{"formula": "ordered Mg₀.₂₅Zn₀.₇₅Se", "sg": "#215", "case": "ruthenium in an interstitial position (Ruᵢ), ordered alloy", "xc": "DFT-HSE06", "d_min(Ru–Se), q = +2 [Å]": 2.67, "d_min(Ru–Zn), q = +1 [Å]": 2.65, "d_min(Ru–Zn), q = 0 [Å]": 2.57}